According to GGA-PBEsol, ordered Sc2Sn0.5Ge0.5S (P2/m, monoclinic) has a density of states within about 0.4 eV of the Fermi level of 0.561 states/eV per atom.
At the r²SCAN level, a neutral oxygen vacancy (V_O) (site 3 of 3) in NaTaO3 (Cmcm, orthorhombic) (40-atom supercell, referenced to the pure elements) shows a defect formation energy of 6.61 eV.
At the HSE level, a PbRuTeO6(11-20) slab (P312, trigonal) (10.5 Å thick layer) shows a largest spin moment on one atom of 1.500 μB.
At the r²SCAN level, Fr2Na3Br5 (C2/m) shows an energy of formation of -1.93 eV per atom.
At the r²SCAN level, a sodium substitutional on strontium (Na_Sr) (20-fold site) in Sr3Pd7In2 (R-3m, rhombohedral) (on 1 of 12 sublattice sites) shows a density of states within about 0.4 eV of the Fermi level of 0.404 states/eV per atom.
According to PET-OMAD-S (machine-learned potential), a neutral Ti vacancy (site 3 of 4) in HfZrTi4N6 (P3m1) (48-atom cell, from the pure elements) has a defect formation energy of 3.64 eV.
According to r²SCAN, Ta3Ni4 (I4/mmm) has an energy of formation of -0.27 eV per atom.
According to r²SCAN, Cs2K2Zn4Sb3P (Cm) has a hole mass (harmonic mean over directions) of 0.148 m_e and an energy of mixing from CsKZn2Sb2 and CsKZn2P2 in the P-3m1 structure of 26.38 meV/atom.
At the HSE12 level, ordered Hf0.5Ti1.5Pd2InSb (C2, monoclinic) shows a calculated band gap of 0.80 eV.
According to PET-OMat-S (machine-learned potential), a neutral platinum vacancy (V_Pt) (site 3 of 4) in YZr2Pt9 (P4/mmm, tetragonal) (24-atom supercell, referenced to the pure elements) has a defect formation energy of 2.22 eV.
At the GGA-PBEsol level, a Hf2CSb(11-20) slab (P63/mmc, hexagonal) (5.1 Å thick layer) shows a work function of 3.99 eV.
At the GGA-PBEsol level, Y2RuNi (P4/mmm, tetragonal) shows a shear modulus (Hill average) of 47.51 GPa, a Young's modulus (Hill average) of 124.2 GPa, an elastic constant C11 of 200.3 GPa, an elastic constant C12 of 50.01 GPa, an elastic constant C13 of 72.85 GPa and an elastic constant C33 of 177.2 GPa.